DFT results

According to LDA, GeSb4Se7 (No. 164) (strained +1.5% in shear between [1-100] and [0001]) has a total energy per atom referenced to zero strain of 0.722 meV per atom and a shearing stress of 0.640 GPa.

At the RS-DDH level, BeCd3S2Se2 (No. 160) (ε_biax = +0.5% in the (10-10) plane) shows a calculated E_g^dir of 1.949 eV.

At the r2SCAN level, MgAgPdZn (No. 216) shows a formation enthalpy of -0.39 eV/atom.

At the PET-OMat-S (machine-learned potential) level, BaCu2HfS4 (No. 23) (uniaxial [100] strain of -1.2%) shows a total energy per atom referenced to zero strain of 0.618 meV per atom and a uniaxial tensile stress (negative in compression) of -0.692 GPa.